Computed values

- aqueous cleavage of the Si-O bond of the silicon oxynitride cluster model Si(NH₂)(OH)₂-OSiH₃ by HF with HCl, with 3 extra water molecules treated explicitly, 1 mol L⁻¹ preassembled etchant, via an associative pathway: ωB97M-V/SMD//B3LYP-D4 (remark: this method missed its lab check) electronic energy of the reactant complex relative to the separated reactants -101.2 kJ/mol, electronic energy of the first transition state relative to the separated reactants (Si-F forms) -87.0 kJ/mol, electronic energy of the first intermediate relative to the separated reactants (adduct) -142.0 kJ/mol, electronic energy of the second transition state relative to the separated reactants (H transfer) -100.6 kJ/mol, electronic energy of the second intermediate relative to the separated reactants (adduct) -108.5 kJ/mol, electronic energy of the third transition state relative to the separated reactants (Si-O breaks) -94.2 kJ/mol
- aqueous cleavage of the Si-O bond of Si(OSiH3)2(O⁻)-OSiH3 (a cluster model of SiO2 in an alkali) by water, extra explicit H2O: 3, medium: pure water, mechanism: associative: ωB97M-V/SMD//B3LYP-D4 (remark: this method missed its lab check) electronic energy of the reactant complex relative to the separated reactants -58.0 kJ/mol, electronic energy of the first transition state relative to the separated reactants (Si-O forms and H transfer) -5.4 kJ/mol, electronic energy of the intermediate relative to the separated reactants (adduct) -61.3 kJ/mol, electronic energy of the second transition state relative to the separated reactants (Si-O breaks) -24.2 kJ/mol, electronic energy of the product complex relative to the separated reactants -51.4 kJ/mol
- the aqueous cleavage of the Si-H bond of Si(SiH3)3-H (a cluster model of silicon) by water, no further explicit waters, etchant at 1 mol/L, direct path with no adduct: ωB97M-V/SMD//B3LYP-D4 (remark: this method missed its lab check) electronic energy of the reactant complex relative to the separated reactants -9.4 kJ/mol, electronic energy of the transition state relative to the separated reactants (Si-O forms, Si-H breaks and H transfer) 170.4 kJ/mol, electronic energy of the product complex relative to the separated reactants -28.0 kJ/mol
- the aqueous cleavage of the Si-Si bond of Si(OH)3-Si(SiH3)3 (a cluster model of silicon) by OH⁻, 3 further explicit waters, etchant at 1 mol/L, associative path: ωB97M-V/SMD//B3LYP-D4 (remark: this method missed its lab check) electronic energy of the reactant complex relative to the separated reactants -103.9 kJ/mol, electronic energy of the first transition state relative to the separated reactants (Si-O forms and H transfer) -46.5 kJ/mol, electronic energy of the first intermediate relative to the separated reactants (adduct) -80.4 kJ/mol, electronic energy of the second transition state relative to the separated reactants (Si-Si breaks) -84.0 kJ/mol, electronic energy of the second intermediate relative to the separated reactants (with the bond broken and a new group on the center) -140.3 kJ/mol, electronic energy of the third transition state relative to the separated reactants (H transfer) -100.6 kJ/mol